Simulation summary

We ran r2SCAN on baddeleyite-type TiO2 and found that its mean distance from the Ti site to its 7 nearest neighbours is 2.027 Å.